Benchmark for Heusler NbCo2Al (Fm-3m)

Lattice constant a. Calculations give 5.935 Å with r2SCAN and 5.89 Å with PBEsol. In the lab it is 5.935 Å (L2_1).

Net moment. Calculations give 0.435 μB/atom with LDA, 0.5 μB/atom with r2SCAN, 0.499 μB/atom with optPBE-vdW, 0.501 μB/atom with HSE06, 0.499 μB/atom with optB88-vdW, 0.489 μB/atom with AM05+SOC, 0.5 μB/atom with TM, 0.5 μB/atom with PBE, 0.498 μB/atom with SOGGA, 0.498 μB/atom with PBEsol, 0.597 μB/atom with HSE12s, 0.5 μB/atom with GAM, 0.5 μB/atom with SCAN and 0.5 μB/atom with HSEsol. Measurements give 0.338 μB (saturation moment per atom, L2_1).